GGA-PBEsol run on Al₂La₃Mg (space group #164) finished: lowest optical phonon at the zone centre (negative if imaginary) = 50.42 cm⁻¹
HSE run on ordered ZnS₀.₄Te₀.₆(100) surface (space group #119), 6.2 Å film finished: ionization energy = 5.6 eV
rVV10 run on Sc₃CF₃ (space group #148), freestanding sheet, 1 layer finished: density of states within about 0.2 eV of the Fermi level = 0.441 states/eV per atom
HISS run on Y3NpSb4 (space group Pm-3m) finished: density of states within about 0.4 eV of the Fermi level = 0.397 states/eV per atom, spin polarisation near the Fermi level = 63.10 %, largest spin moment on one atom = 3.362 μB
r²SCAN run on AgSc₂Si₂ (space group #127), neutral point defect Sc_Ag, 30-atom cell finished: density of states within about 0.4 eV of the Fermi level = 0.457 states/eV per atom
r²SCAN+D4 run on Cs2SiH6 (space group Fm-3m), neutral H interstitial, 36-atom cell, from the pure elements (remark: doubtful: it includes the strain energy of another functional's geometry) finished: formation energy = 1.2 eV
DFT-LDA run on In2PSb (space group Amm2) (remark: doubtful: it includes the strain energy of another functional's geometry) finished: formation energy = 0.0 eV per atom
r²SCAN run on Mg2Cd3S4Se (space group R3m) finished: formation energy = -1.1 eV per atom